Computed values

formula & case & functional & remark & Ea,des of the gaseous product at 250 °C (Arrhenius) [eV] & log10(k_des/s⁻¹) of the gaseous product at 250 °C \\
\hline
methylated amorphous SiO2 with 2.8 Si-CH3/nm² and 1.4 OH/nm² (model of SiOCH) & reaction O-H* + CoCp2 → O-Co(C5H5)* + CpH (CoCp2 = bis(cyclopentadienyl)cobalt) at a full inhibitor layer of bis(dimethylamino)dimethylsilane (bound by SiMe2(NMe2)2 + H* → SiC4H12N* + C2H7N; 0.7 per nm²), at a gas pressure of 10 Pa, in a 1.45 nm² simulation cell & transition-state theory on HSE06-D3(BJ)//r²SCAN+rVV10 & not checked against measurements; its electronic state is in doubt; one patch of a glass that a learned potential made; the slab may have a lower form; with estimated vibrations & 0.87 & 10.8 \\